First-principles data

| Compound | Space group | System | Theory | Density of states N(E) averaged over approximately EF ± 0.4 eV [states/eV per atom] |
|---|---|---|---|---|
| rhombohedral Pt4Rh | R-3m, #166 | Pt-site Pd (next to 12 Pt), 1/28 substitution | DFT-PBEsol | 1.532 |
| Mg4La2IrCu | Amm2 | neutral Mg vacancy (next to 1 Cu, 2 Ir, 5 La and 4 Mg), 24-atom cell | hybrid DFT (HSE06) | 0.525 |